Within DFT (r2SCAN), the (20-21) facet of Sr3PbO (space group P6_3/mmc, hexagonal) is found to have a work function of 2.80 eV.
Within DFT (r2SCAN), the (100) facet of Ga8Ge2O15 (space group C2/m, monoclinic) is found to have a work function of 3.56 eV.
Within DFT (r2SCAN), the (01-18) facet of Fe4CoGa2 (space group R-3m, rhombohedral) is found to have a work function of 4.23 eV.
Within DFT (r2SCAN), the (211) surface of Dy2IrAu (space group Fm-3m) is found to have a work function of 3.23 eV.
The (100) surface of Ba2CdNbO6 (space group Fm-3m) was studied in DFT (r2SCAN), where its work function equals 3.99 eV.
Within DFT (r2SCAN), the (110) surface of Pt2TiO6 (space group P42/mnm) is found to have a work function of 6.81 eV.
Within DFT (r2SCAN), the (0001) facet of Sc4Zr3Ge2N10 (space group P-3m1, trigonal) is found to have a work function of 5.00 eV.
The (0001) facet of Fe8Sn (space group R-3, rhombohedral) was studied in DFT (r2SCAN), where its work function equals 4.11 eV.
The (110) facet of Mg6CBi2 (space group Fm-3m, cubic) was studied in DFT (r2SCAN), where its work function equals 3.08 eV.
The (01-12) facet of ScTi2Ru3 (space group P-3m1, trigonal) was studied in DFT (r2SCAN), where its work function equals 4.25 eV.
Within DFT (r2SCAN), the (100) facet of MgAuGa (space group P4/nmm, tetragonal) is found to have a work function of 4.27 eV.
The (10-2) facet of HfZrO (space group P2_1/c, monoclinic) was studied in DFT (r2SCAN), where its work function equals 3.61 eV.
Within DFT (r2SCAN), the (11-20) surface of ErHgSn (space group P63mc) is found to have a work function of 4.09 eV.
Within DFT (r2SCAN), the (110) surface of HfMo (space group Pm-3m) is found to have a work function of 4.50 eV.
Within DFT-PBEsol, the (11-2) facet of ScHfAu4 (space group C2/m, monoclinic) is found to have a work function of 4.47 eV.
Within DFT-PBEsol, the (10-10) facet of Sc4AsSe3 (space group P-3m1, trigonal) is found to have a work function of 3.63 eV.